First-principles data

| Crystal | Symmetry | System | Method | Remark | Result |
|---|---|---|---|---|---|
| zinc oxide (ZnO) | - | Ag–N defect pair (AgZn–NO), energetically preferred configuration in each charge state | r2SCAN | not checked against measurements | minimum principal component of the elastic dipole tensor, charge state -1, Fermi level at the valence band maximum (positive for expansion) 4.9 eV; intermediate principal value of the force dipole tensor (elastic dipole, positive for dilation of the crystal) in the -1 charge state, E_F at the valence band top 7.3 eV; P_max(q = -1, E_F = E_VBM), largest eigenvalue of the elastic dipole tensor (positive = expansion) 7.3 eV |
| zircon-type hafnium silicate | - | Ti–H defect pair (Ti_Hf–H_i), energetically preferred configuration in each charge state | DD-r2SCAN | the supercell may bias an open shell's anisotropy; not checked against measurements | lowest eigenvalue of the elastic dipole tensor in charge state 0 (positive for lattice expansion) -2.2 eV; intermediate principal elastic dipole component, charge 0 (sign convention: positive = expansive) -0.1 eV; maximum eigenvalue of the elastic dipole tensor P_ij for q = 0 (positive = expansive) 3.5 eV |
| monoclinic zirconia | P21/c | Y–vacancy defect pair (YZr–VO), energetically preferred configuration in each charge state | DD-r2SCAN | the supercell may bias an open shell's anisotropy; not checked against measurements | lowest eigenvalue of the elastic dipole tensor in charge state 0 (positive for lattice expansion) 3.9 eV; intermediate principal elastic dipole component, charge 0 (sign convention: positive = expansive) 4.2 eV; maximum eigenvalue of the elastic dipole tensor P_ij for q = 0 (positive = expansive) 8.0 eV |
| alpha-quartz silica | P3221 | B–Hf defect pair (BSi–HfSi), energetically preferred configuration in each charge state | HSE06 | the supercell may bias an open shell's anisotropy; not checked against measurements | lowest eigenvalue of the elastic dipole tensor in charge state 0 (positive for lattice expansion) -4.2 eV; intermediate principal elastic dipole component, charge 0 (sign convention: positive = expansive) 2.7 eV; maximum eigenvalue of the elastic dipole tensor P_ij for q = 0 (positive = expansive) 6.3 eV |
| 4H-silicon carbide | P63mc | Mg–Si defect pair (MgSi–SiC), energetically preferred configuration in each charge state | HSE06 | not checked against measurements | lowest eigenvalue of the elastic dipole tensor in charge state 0 (positive for lattice expansion) 4.7 eV; intermediate principal elastic dipole component, charge 0 (sign convention: positive = expansive) 36.5 eV; maximum eigenvalue of the elastic dipole tensor P_ij for q = 0 (positive = expansive) 36.5 eV |
| wurtzite GaN | P63mc | Mn on Ga's site next to interstitial F, in its lowest form at each charge | r2SCAN | not checked against measurements | lowest eigenvalue of the elastic dipole tensor in charge state 0 (positive for lattice expansion) 5.4 eV; intermediate principal elastic dipole component, charge 0 (sign convention: positive = expansive) 7.6 eV; maximum eigenvalue of the elastic dipole tensor P_ij for q = 0 (positive = expansive) 12.1 eV |
| monoclinic gallium oxide | - | Sn–Zn defect pair (SnGa–ZnGa), energetically preferred configuration in each charge state | r2SCAN | not checked against measurements | lowest eigenvalue of the elastic dipole tensor in charge state 0 (positive for lattice expansion) 9.7 eV; intermediate principal elastic dipole component, charge 0 (sign convention: positive = expansive) 11.3 eV; maximum eigenvalue of the elastic dipole tensor P_ij for q = 0 (positive = expansive) 12.3 eV |
| cubic yttrium oxide | - | Ru interstitial (Ru_i), lowest-energy state along the hop path | HSE06 | the supercell may bias an open shell's anisotropy; not checked against measurements | minimum principal component of the elastic dipole tensor, charge state +1, Fermi level at the valence band maximum (positive for expansion) 1.9 eV; intermediate principal value of the force dipole tensor (elastic dipole, positive for dilation of the crystal) in the +1 charge state, E_F at the valence band top 7.5 eV; P_max(q = +1, E_F = E_VBM), largest eigenvalue of the elastic dipole tensor (positive = expansion) 12.4 eV |
| gallium arsenide (GaAs) | - | As–Be defect pair (AsGa–BeGa), energetically preferred configuration in each charge state | r2SCAN | - | minimum principal component of the elastic dipole tensor, charge state +1, Fermi level at the valence band maximum (positive for expansion) -3.5 eV; intermediate principal value of the force dipole tensor (elastic dipole, positive for dilation of the crystal) in the +1 charge state, E_F at the valence band top -3.4 eV; P_max(q = +1, E_F = E_VBM), largest eigenvalue of the elastic dipole tensor (positive = expansion) -3.0 eV |
| monoclinic HfO2 | P21/c | Ti on Hf's site next to a vacancy of O, in its lowest form at each charge | r2SCAN | the supercell may bias an open shell's anisotropy; not checked against measurements | minimum principal component of the elastic dipole tensor, charge state +1, Fermi level at the valence band maximum (positive for expansion) -10.1 eV; intermediate principal value of the force dipole tensor (elastic dipole, positive for dilation of the crystal) in the +1 charge state, E_F at the valence band top -3.9 eV; P_max(q = +1, E_F = E_VBM), largest eigenvalue of the elastic dipole tensor (positive = expansion) -2.2 eV |
| rhombohedral perovskite lanthanum aluminate | - | Ca–H defect pair (Ca_La–H_i), energetically preferred configuration in each charge state | HSEsol | rough, as the host's stress is far from linear; not checked against measurements | lowest eigenvalue of the elastic dipole tensor in charge state 0 (positive for lattice expansion) -2.7 eV; intermediate principal elastic dipole component, charge 0 (sign convention: positive = expansive) 3.0 eV; maximum eigenvalue of the elastic dipole tensor P_ij for q = 0 (positive = expansive) 3.7 eV |
| α-alumina | - | C–Cl defect pair (CAl–ClO), energetically preferred configuration in each charge state | r2SCAN | not checked against measurements | minimum principal component of the elastic dipole tensor, charge state +2, Fermi level at the valence band maximum (positive for expansion) 6.2 eV; intermediate principal value of the force dipole tensor (elastic dipole, positive for dilation of the crystal) in the +2 charge state, E_F at the valence band top 15.5 eV; P_max(q = +2, E_F = E_VBM), largest eigenvalue of the elastic dipole tensor (positive = expansion) 47.3 eV |
| ordered Hf0.5Zr0.5O2 | Pc | Al–Ta defect pair (AlHf–TaHf), ordered alloy, lowest-energy configuration for each charge state | HSE06 | the supercell may bias an open shell's anisotropy; not checked against measurements | minimum principal component of the elastic dipole tensor, charge state -1, Fermi level at the valence band maximum (positive for expansion) -9.3 eV; intermediate principal value of the force dipole tensor (elastic dipole, positive for dilation of the crystal) in the -1 charge state, E_F at the valence band top -7.2 eV; P_max(q = -1, E_F = E_VBM), largest eigenvalue of the elastic dipole tensor (positive = expansion) 1.6 eV |
| aluminum arsenide (AlAs) | - | C interstitial (C_i), lowest-energy state along the hop path | PBEsol | a rival form or path lies close; not checked against measurements | minimum principal component of the elastic dipole tensor, charge state -2, Fermi level at the valence band maximum (positive for expansion) -7.4 eV; intermediate principal value of the force dipole tensor (elastic dipole, positive for dilation of the crystal) in the -2 charge state, E_F at the valence band top -4.8 eV; P_max(q = -2, E_F = E_VBM), largest eigenvalue of the elastic dipole tensor (positive = expansion) 12.8 eV |
| silicon (Si) | - | S–Cl defect pair (S_Si–Cl_i), energetically preferred configuration in each charge state | r2SCAN | - | minimum principal component of the elastic dipole tensor, charge state +1, Fermi level at the valence band maximum (positive for expansion) 0.5 eV; intermediate principal value of the force dipole tensor (elastic dipole, positive for dilation of the crystal) in the +1 charge state, E_F at the valence band top 0.5 eV; P_max(q = +1, E_F = E_VBM), largest eigenvalue of the elastic dipole tensor (positive = expansion) 32.3 eV |
| zinc-blende ZnS | F-43m | Ag on Zn's site next to interstitial H, in its lowest form at each charge | DD-r2SCAN | not checked against measurements | lowest eigenvalue of the elastic dipole tensor in charge state 0 (positive for lattice expansion) 7.0 eV; intermediate principal elastic dipole component, charge 0 (sign convention: positive = expansive) 8.2 eV; maximum eigenvalue of the elastic dipole tensor P_ij for q = 0 (positive = expansive) 8.2 eV |
| bixbyite indium oxide | Ia-3 | Ga–O defect pair (Ga_In–O_i), energetically preferred configuration in each charge state | r2SCAN | the supercell may bias an open shell's anisotropy; not checked against measurements | minimum principal component of the elastic dipole tensor, charge state +1, Fermi level at the valence band maximum (positive for expansion) -2.5 eV; intermediate principal value of the force dipole tensor (elastic dipole, positive for dilation of the crystal) in the +1 charge state, E_F at the valence band top 0.5 eV; P_max(q = +1, E_F = E_VBM), largest eigenvalue of the elastic dipole tensor (positive = expansion) 5.3 eV |
| cubic scandium oxide | Ia-3 | Ge interstitial (Ge_i), lowest-energy state along the hop path | HSE06 | not checked against measurements | minimum principal component of the elastic dipole tensor, charge state +4, Fermi level at the valence band maximum (positive for expansion) 13.4 eV; intermediate principal value of the force dipole tensor (elastic dipole, positive for dilation of the crystal) in the +4 charge state, E_F at the valence band top 13.4 eV; P_max(q = +4, E_F = E_VBM), largest eigenvalue of the elastic dipole tensor (positive = expansion) 16.7 eV |
| wurtzite BeO | P63mc | F on O's site next to a vacancy of O, in its lowest form at each charge | HSE06 | not checked against measurements | minimum principal component of the elastic dipole tensor, charge state +1, Fermi level at the valence band maximum (positive for expansion) -2.9 eV; intermediate principal value of the force dipole tensor (elastic dipole, positive for dilation of the crystal) in the +1 charge state, E_F at the valence band top -1.7 eV; P_max(q = +1, E_F = E_VBM), largest eigenvalue of the elastic dipole tensor (positive = expansion) 5.4 eV |
| cadmium telluride (CdTe) | - | F substituting for Te (FTe), energetically preferred configuration in each charge state | DD-r2SCAN | not checked against measurements | minimum principal component of the elastic dipole tensor, charge state +1, Fermi level at the valence band maximum (positive for expansion) -1.7 eV; intermediate principal value of the force dipole tensor (elastic dipole, positive for dilation of the crystal) in the +1 charge state, E_F at the valence band top 2.4 eV; P_max(q = +1, E_F = E_VBM), largest eigenvalue of the elastic dipole tensor (positive = expansion) 3.1 eV |
| tantalum (Ta) | Im-3m | Pd–vacancy pair (PdTa–VTa), lowest-energy state along the hop path | r2SCAN | the same calculation in PBEsol missed its lab check | lowest principal value of the force dipole tensor (positive when it dilates the crystal) -15.4 eV; intermediate eigenvalue of the elastic dipole tensor (positive for lattice expansion) -15.4 eV; largest eigenvalue of the defect force-dipole tensor (positive when the defect expands the lattice) -14.6 eV |
| disilicon dinitride oxide (Si2N2O) | Cmc21 | Cl interstitial (Cl_i), lowest-energy state along the hop path | r2SCAN | not checked against measurements | minimum principal component of the elastic dipole tensor, charge state +1, Fermi level at the valence band maximum (positive for expansion) 3.4 eV; intermediate principal value of the force dipole tensor (elastic dipole, positive for dilation of the crystal) in the +1 charge state, E_F at the valence band top 5.9 eV; P_max(q = +1, E_F = E_VBM), largest eigenvalue of the elastic dipole tensor (positive = expansion) 6.9 eV |
| diamond-cubic Ge | Fd-3m | Bi on Ge's site next to a vacancy of Ge, in its lowest form at each charge | HSE06 | the spin is unsure | minimum principal component of the elastic dipole tensor, charge state -1, Fermi level at the valence band maximum (positive for expansion) -3.1 eV; intermediate principal value of the force dipole tensor (elastic dipole, positive for dilation of the crystal) in the -1 charge state, E_F at the valence band top -3.1 eV; P_max(q = -1, E_F = E_VBM), largest eigenvalue of the elastic dipole tensor (positive = expansion) -0.4 eV |
| diamond (carbon) | - | Be–Sn defect pair (BeC–SnC), energetically preferred configuration in each charge state | HSE06 | - | minimum principal component of the elastic dipole tensor, charge state -1, Fermi level at the valence band maximum (positive for expansion) 38.7 eV; intermediate principal value of the force dipole tensor (elastic dipole, positive for dilation of the crystal) in the -1 charge state, E_F at the valence band top 59.1 eV; P_max(q = -1, E_F = E_VBM), largest eigenvalue of the elastic dipole tensor (positive = expansion) 59.1 eV |